DFT results

| Crystal | Symmetry | System | Method | Result |
|---|---|---|---|---|
| cubic AlIrRuTi | #216 | - | BEEF-vdW | average volume per atom 14.2 Å^3/atom |
| SiTe2 | I-42d | +1.6% uniaxial strain along [001], other dimensions held | HSE | theoretical minimum vertical band gap 2.241 eV |
| MgIn2Se4 | Fd-3m | - | MACE-MPA-0 (machine-learned potential) | enthalpy of formation -0.72 eV per atom |
| tetragonal HfMoSn | #107 | - | GGA-PBEsol | enthalpy of formation -0.21 eV per atom |